Simulation summary

| formula | space group | case | method | remark | result |
|---|---|---|---|---|---|
| ordered Hf0.5Zr0.5W2 | F-43m | - | GGA-PBEsol | - | bulk modulus B 231 GPa |
| Sc2Te3 | C2/m | neutral Te-site vacancy (site 2 of 2), 30-atom simulation cell | GGA-PBEsol | - | mean density of states in a window of roughly ±0.4 eV centred on EF 0.400 states/eV per atom |
| CrIr5 | P4/mmm | (110)-oriented surface, 5.7 Å thick | EV93 | - | magnetization M 0.33 Bohr magnetons per atom |
| Cd3Zn2Se2Te3 | Imm2 | (100)-oriented surface, 4.3 Å thick | PBEsol+D3(BJ) | - | ionization potential (IP) 5.31 eV |
| AgCu2 | P3112 | (0001) surface, 13.0 Å film | HSE | - | calculated band-gap energy 0.00 eV |
| RaCuB2O5 | C2 | neutral B vacancy, 27-atom cell | r²SCAN | - | mean outward displacement of first-shell atoms from the defect site 0.161 angstrom; maximum atomic displacement in the host lattice 0.495 angstrom |
| MnAu6Ag2 | C2/m | - | LDA | - | magnetization M 0.48 Bohr magnetons per atom |
| Mg3Ni2PdGa3 | P-6 | - | SevenNet-0 (machine-learned potential) | doubtful: it relaxed to a cell whose proportions differ from the given one's by over 8% | θD from elastic constants 233.7 K |
| YMn3Al2Ga2O12 | C2/m | - | LDA | not the ground state | magnetization M 0.60 Bohr magnetons per atom |
| CsRbSr2Cl6 | Cmmm | - | HSEsol | doubtful | hole effective mass (harmonic mean over directions) 1.458 m₀ |
| Zr3Al2O | P4132 | - | SevenNet-0 (machine-learned potential) | - | minimum optical phonon frequency ω_min at the Γ point (imaginary modes negative) 56.71 cm^-1 |
| MgCd4S3Se2 | R3m | (11-20)-oriented surface, 4.2 Å thick | HSE | - | calculated minimum direct band gap 3.145 eV |
| Mn2Ga2Sn | P-3m1 | - | LDA | - | mean density of states in a window of roughly ±0.2 eV centred on EF 0.600 states/eV per atom; spin polarization near the Fermi level 18.73 %; largest local magnetic moment (spin contribution) 2.017 μB |
| AuIn3 | Pmmn | - | GGA-PBEsol | - | bulk modulus B 57 GPa |
| V3MnGa2C2 | P3m1 | neutral H interstitial, 32-atom simulation cell | r²SCAN+rVV10 | doubtful | total spin magnetic moment of the cell 11.16 μB |
| CaLaAuSn | F-43m | Sb substituting for Sn, 1 in 8 | HSE | - | calculated HOMO-LUMO energy gap ΔEHL 0.000 eV; largest local magnetic moment (spin contribution) 0.046 μB |
| Cd3HgS4 | Amm2 | - | HSE | - | hole effective mass (harmonic mean over directions) 0.316 m₀ |
| BaRhBiO6 | P312 | neutral O vacancy, 27-atom cell | r²SCAN+rVV10 | - | total spin magnetic moment of the cell 4 μB; largest local magnetic moment (spin contribution) 0.855 μB |
| FrKCl2 | R-3m | (11-20)-oriented surface, 9.3 Å thick | HSE | - | average nearest-neighbour interatomic distance 3.168 angstrom; film thickness t from the outermost nuclear positions 7.447 angstrom; closest atom–atom distance 3.032 angstrom |
| trirutile-type MgBi2O6 | - | Cr dopant on a Bi site, 1 of 8 replaced | GGA-PBEsol | - | total spin magnetic moment of the cell 0.926 μB; largest local magnetic moment (spin contribution) 0.606 μB |
| HfNb6Mo2 | - | thin (001)-oriented layer, ca. 9 Å thick, in the ordered crystal's own setting, outermost Nb sites occupied by Ti | GGA-PBEsol | - | WF 3.45 eV |
| TiMn2Sb | Fm-3m | (110) surface, 8.5 Å film | GGA-PBEsol | doubtful | average nearest-neighbour interatomic distance 2.530 angstrom; film thickness t from the outermost nuclear positions 6.901 angstrom; closest atom–atom distance 2.507 angstrom |
| Pd2Si | P31m | Ga dopant on a Si site (site 2 of 2), 1 of 9 replaced | PET-MAD-S 1.6 (machine-learned potential) | - | energy of substitution -0.06 eV |
| CoPdSb2 | P-3m1 | (10-10)-oriented surface, 13.7 Å thick | HSE | - | mean density of states in a window of roughly ±0.2 eV centred on EF 0.451 states/eV per atom |